Computed values

When the (100) orthorhombic ordered Ge$_{0.5}$Si$_{0.5}$O$_2$ surface [Cmmm, no. 65] (12.3 Å thick film) is calculated with DFT-r2SCAN, the CBM depth below vacuum is 5.24 eV.

When a two-dimensional (2D) nanosheet of rhombohedral PbBr$_2$ [R$\bar{3}$m, no. 166] (1 monolayer) is calculated with rVV10, the CBM depth below vacuum is 4.45 eV.

We ran DFT-PBE on the (001) wolframite-type MnMoO$_4$ surface (7.5 Å thick film) (remark: not the ground state) and found that its CBM depth below vacuum is 5.01 eV.

We ran DFT-PBE on the (0001) surface of hexagonal Na3P [P63/mmc] (17.5 Å film) and found that its CBM depth below vacuum is 2.21 eV.

We ran HSE06@PBE on a two-dimensional (2D) nanosheet of In$_5$GaSe$_3$Te$_2$S (remark: doubtful) and found that its CBM depth below vacuum is 3.63 eV.

We ran HSE06@PBE on the (10$\bar{1}$0) trigonal Rb$_2$SnF$_6$ surface [P$\bar{3}$m1, no. 164] (21.4 Å thick film) and found that its CBM depth below vacuum is 1.75 eV.

We ran WC on the (11$\bar{2}$0) rhombohedral ordered AlP$_{0.5}$As$_{0.5}$ surface [R3m, no. 160] (9.9 Å thick film) and found that its CBM depth below vacuum is 4.84 eV.

We ran DFT (LDA) on the (010) monoclinic ordered GeS$_{0.5}$Te$_{0.5}$ surface [Cm, no. 8] (6.0 Å thick film) and found that its CBM depth below vacuum is 4.48 eV.

We ran HSE03 on a film, in (110) orientation, of CuZnO$_2$ (approximately 8 Å in thickness, {110}-oriented in the parent tetragonal frame, magnesium in place of the outermost copper) and found that its CBM depth below vacuum is 2.97 eV.

When the (110) surface of Pb2TeSe [Pmc21] (12.9 Å film) is calculated with DFT (LDA), the CBM depth below vacuum is 4.20 eV.

We ran PBE+D4 on the (11-20) surface of Na2ClBr [R-3m] (11.9 Å film) and found that its CBM depth below vacuum is 1.99 eV.

When a two-dimensional (2D) nanosheet of Bi$_3$SbTe$_6$ is calculated with optB88-vdW, the CBM depth below vacuum is 4.60 eV.